DFT results

GFN1-xTB (tight binding) gives ordered W0.5Mo0.5SSe (space group P-6m2) (remark: doubtful: it relaxed to a cell whose proportions differ from the given one's by over 8%) a B0 of 55 GPa.
MACE-MPA-0 (machine-learned potential) gives MoNi3 (space group R-3m) (on the lattice of MoPd3) a B0 of 26 GPa.
PET-MAD-S 1.6 (machine-learned potential) gives Sc4IrCu3 (space group I4/mmm) (I4/mmm site ordering, fraction of unlike pairs = 50%) a B0 of 95 GPa.
MACE-MPA-0 (machine-learned potential) gives copper aluminum ditelluride (space group Ama2) a B0 of 48 GPa.
In the lab, BaO (Fm-3m) shows a bulk modulus of 66.2 GPa (halite, 298 K, isothermal, K' fixed at 5.7). PET-OMat-S (machine-learned potential) predicts that B1 barium oxide has a B0 of 68 GPa.
rev-vdW-DF2 gives GaSCl (space group R3m) (lattice parameters set to AlSCl values) a B0 of 30 GPa.
MEAM (force field) gives MnFe6Ni7 (space group P4/mmm) a B0 of 177 GPa.
PBEsol gives Fe3Au8 (space group C2/m) a B0 of 171 GPa.
In experiments on P (Pm-3m), the bulk modulus is 95 GPa (simple cubic, powder, high-pressure phase, extrapolated to zero pressure, diamond anvil XRD). optB88-vdW predicts that simple cubic phosphorus has a B0 of 106 GPa.
r2SCAN gives Zr2ZnN (space group Cmcm) a B0 of 149 GPa.
HSE06 gives HfZrRuCo (space group F-43m) a B0 of 166 GPa.
PBEsol gives Li2ThN2 (space group P-3m1) a B0 of 120 GPa.
PET-OMat-S (machine-learned potential) gives TiIn3C3 (space group P63/mmc) (lattice parameters set to ScIn3C3 values) a B0 of 88 GPa.
HSE06 predicts that CaCoCuSi2 (space group I-4m2) (remark: doubtful: a missing or small moment may come from starting with too little spin, or none) has a B0 of 112 GPa.
SevenNet-l3i5 (machine-learned potential) predicts that HgGaSbSe (space group R3m) (lattice parameters set to HgGaSbTe values) has a B0 of 25 GPa.
PBEsol gives RbCdCl2Br (space group P4/mmm) a B0 of 33 GPa.